DFT results

* ZrNb2Mo (Immm): DFT (r2SCAN) absorption cross section per particle volume (C_abs/V) for a small sphere immersed in water, 400 to 700 nm 12 μm²/μm³, absorption cross section per particle volume (C_abs/V) for a small sphere immersed in water, 700 to 1350 nm 4.3 μm²/μm³
* tetragonal intermetallic SrLa2In9 (P4/mmm): DFT (r2SCAN) absorption cross section per particle volume (C_abs/V) for a small sphere immersed in water, 400 to 700 nm 17 μm²/μm³, absorption cross section per particle volume (C_abs/V) for a small sphere immersed in water, 700 to 1350 nm 2.8 μm²/μm³
* MnCoNiAl (F-43m): DFT (r2SCAN) absorption cross section per particle volume (C_abs/V) for a small sphere immersed in water, 400 to 700 nm 14 μm²/μm³, absorption cross section per particle volume (C_abs/V) for a small sphere immersed in water, 700 to 1350 nm 9.0 μm²/μm³
* monoclinic calcium silver germanide Ca3Ag2Ge4 (C2/m): DFT (r2SCAN) absorption cross section per particle volume (C_abs/V) for a small sphere immersed in water, 400 to 700 nm 13 μm²/μm³, absorption cross section per particle volume (C_abs/V) for a small sphere immersed in water, 700 to 1350 nm 7.3 μm²/μm³
* tetragonal intermetallic BaSr2LaPd (P4/mmm): DFT (r2SCAN) absorption cross section per particle volume (C_abs/V) for a small sphere immersed in water, 400 to 700 nm 40 μm²/μm³, absorption cross section per particle volume (C_abs/V) for a small sphere immersed in water, 700 to 1350 nm 8.4 μm²/μm³
* tetragonal strontium nickel tin germanide Sr2Ni4Sn3Ge (P-4m2): DFT (r2SCAN) absorption cross section per particle volume (C_abs/V) for a small sphere immersed in water, 400 to 700 nm 29 μm²/μm³, absorption cross section per particle volume (C_abs/V) for a small sphere immersed in water, 700 to 1350 nm 6.0 μm²/μm³
* cubic intermetallic Mg13Al14 (Im-3m): DFT (r2SCAN) absorption cross section per particle volume (C_abs/V) for a small sphere immersed in water, 400 to 700 nm 3.8 μm²/μm³, absorption cross section per particle volume (C_abs/V) for a small sphere immersed in water, 700 to 1350 nm 1.1 μm²/μm³
* tetragonal intermetallic Mg9InBi2 (P4/mmm): DFT (r2SCAN) absorption cross section per particle volume (C_abs/V) for a small sphere immersed in water, 400 to 700 nm 10 μm²/μm³, absorption cross section per particle volume (C_abs/V) for a small sphere immersed in water, 700 to 1350 nm 3.6 μm²/μm³
* orthorhombic lutetium protactinium oxide LuPa2O6 (Immm): DFT (r2SCAN) absorption cross section per particle volume (C_abs/V) for a small sphere immersed in water, 400 to 700 nm 0.74 μm²/μm³, absorption cross section per particle volume (C_abs/V) for a small sphere immersed in water, 700 to 1350 nm 6.9 μm²/μm³
* cubic intermetallic CaSc3Fe (Pm-3m): DFT (r2SCAN) absorption cross section per particle volume (C_abs/V) for a small sphere immersed in water, 400 to 700 nm 18 μm²/μm³, absorption cross section per particle volume (C_abs/V) for a small sphere immersed in water, 700 to 1350 nm 6.2 μm²/μm³
* LiVS2 (P-3m1): DFT (r2SCAN) absorption cross section per particle volume (C_abs/V) for a small sphere immersed in water, 400 to 700 nm 6.4 μm²/μm³, absorption cross section per particle volume (C_abs/V) for a small sphere immersed in water, 700 to 1350 nm 5.4 μm²/μm³
* orthorhombic intermetallic TaW3Mo4 (Immm): DFT (r2SCAN) absorption cross section per particle volume (C_abs/V) for a small sphere immersed in water, 400 to 700 nm 10 μm²/μm³, absorption cross section per particle volume (C_abs/V) for a small sphere immersed in water, 700 to 1350 nm 4.3 μm²/μm³
* orthorhombic intermetallic Mg8RuPt2 (Immm): DFT (r2SCAN) absorption cross section per particle volume (C_abs/V) for a small sphere immersed in water, 400 to 700 nm 18 μm²/μm³, absorption cross section per particle volume (C_abs/V) for a small sphere immersed in water, 700 to 1350 nm 5.4 μm²/μm³
* tetragonal intermetallic VMoRh6 (P4/mmm): DFT (r2SCAN) absorption cross section per particle volume (C_abs/V) for a small sphere immersed in water, 400 to 700 nm 5.8 μm²/μm³, absorption cross section per particle volume (C_abs/V) for a small sphere immersed in water, 700 to 1350 nm 1.9 μm²/μm³
* hexagonal intermetallic BaNi2In9 (P6/mmm): DFT (r2SCAN) absorption cross section per particle volume (C_abs/V) for a small sphere immersed in water, 400 to 700 nm 12 μm²/μm³, absorption cross section per particle volume (C_abs/V) for a small sphere immersed in water, 700 to 1350 nm 3.0 μm²/μm³
* ZrNbSe4 (P2/m): r²SCAN+rVV10 absorption cross section per particle volume (C_abs/V) for a small sphere immersed in water, 400 to 700 nm 18 μm²/μm³, absorption cross section per particle volume (C_abs/V) for a small sphere immersed in water, 700 to 1350 nm 7.0 μm²/μm³